Simulation summary

Task: estimate the r2SCAN+rVV10 result for the (10-3) Be4CdTe5 surface (P2_1).
Answer: surface energy σ 0.5 J/m²